Task: estimate the one-shot HSE06 on r2SCAN+rVV10 orbitals and geometries result for a free-standing (010) film of 6 cation layers cut from polar orthorhombic (Pca21) HfO2 (polar axis c, with 1 × (O replaced by 2 F) on each face per 26 Å² cell) (remark: this method missed its lab check; the k-mesh can miss a band edge).
Answer: IP (bulk VBM, average of both sides) 9.84 eV